Formula	System	Method	Remark	Result
amorphous Al2O3 with 7.2 OH per 100 Å² of surface	tetrakis(dimethylamido)hafnium adsorbed on a full inhibitor layer of bis(dimethylamino)dimethylsilane (bound by SiMe2(NMe2)2 + H* → SiC4H12N* + C2H7N; 1.8 per nm²), less one molecule per cell,, 10 Pa gas pressure, 1.11 nm² cell	transition-state theory on rev-vdW-DF2//r2SCAN+rVV10	not checked against measurements; crowded by its periodic images; one patch of a glass that a learned potential made; the slab has a lower form; with estimated vibrations	common logarithm of the fraction of sites occupied by the intact molecule at equilibrium at 250 °C, disregarding reactions -7.1
methylated amorphous SiO2 as a model for SiOCH, with 2.8 Si–CH3 nm⁻² and 1.4 OH nm⁻²	SiCl4 adsorbed, 10 Pa gas pressure, 1.45 nm² cell	transition-state theory on r2SCAN+rVV10	not checked against measurements; one patch of a glass that a learned potential made; the slab may have a lower form	common logarithm of the fraction of sites occupied by the intact molecule at equilibrium at 250 °C, disregarding reactions -8.1
amorphous HfO2 with 6.7 OH per nm²	(cyclopentadienyl)tris(dimethylamido)hafnium adsorbed on a full inhibitor layer of acetylacetone (enol) (bound by Hacac + OH* → C5H7O2* + H2O; 3.3 per nm²), less one molecule per cell,, 1.19 nm² cell, gas at 10 Pa	transition-state theory on optB88-vdW//r2SCAN+rVV10	not checked against measurements; one patch of a glass that a learned potential made; with estimated vibrations	common logarithm of the fraction of sites occupied by the intact molecule at equilibrium at 250 °C, disregarding reactions -6.7
amorphous Si3N4 with 4.3 NH2 and 4.3 NH per nm²	BCl3 adsorbed, 1.16 nm² cell, gas at 10 Pa	transition-state theory on r2SCAN+rVV10	not checked against measurements; includes a surface proton's move; one patch of a glass that a learned potential made; the slab has a lower form	common logarithm of the fraction of sites occupied by the intact molecule at equilibrium at 250 °C, disregarding reactions 0.0
bare tungsten(110)	MoO2Cl2 adsorbed on a full inhibitor layer of butanethiol (bound by BuSH → C4H9* + S* + ½ H2; 2.7 per nm²), 10 Pa gas pressure, 1.48 nm² cell	transition-state theory on rev-vdW-DF2//r2SCAN+rVV10	not checked against measurements; the adsorbed precursor is ionized, so this holds only at about one per cell; with estimated vibrations	common logarithm of the fraction of sites occupied by the intact molecule at equilibrium at 400 °C, disregarding reactions -7.6
bare ruthenium(0001)	MoF6 adsorbed, 10 Pa gas pressure, 1.01 nm² cell	transition-state theory on rev-vdW-DF2//r2SCAN+rVV10	this method missed its lab check on desorption	common logarithm of the fraction of sites occupied by the intact molecule at equilibrium at 250 °C, disregarding reactions -0.2
TiN (100), bare	(benzene)(1,3-cyclohexadiene)ruthenium adsorbed, 10 Pa gas pressure, 1.16 nm² cell	transition-state theory on rev-vdW-DF2//r2SCAN+rVV10	not checked against measurements; the adsorbed molecule has a nearly broken bond	common logarithm of the fraction of sites occupied by the intact molecule at equilibrium at 250 °C, disregarding reactions -6.2
bare molybdenum(110)	Mo(CO)6 adsorbed on a full inhibitor layer of 2,2,6,6-tetramethyl-3,5-heptanedione (enol) (bound by Hthd → C11H19O2* + ½ H2; 1.3 per nm²), less one molecule per cell,, 10 Pa gas pressure, 1.54 nm² cell	transition-state theory on rev-vdW-DF2//r2SCAN+rVV10	not checked against measurements; the adsorbed molecule has taken so much charge that it has all but reacted; with estimated vibrations	common logarithm of the fraction of sites occupied by the intact molecule at equilibrium at 250 °C, disregarding reactions 0.0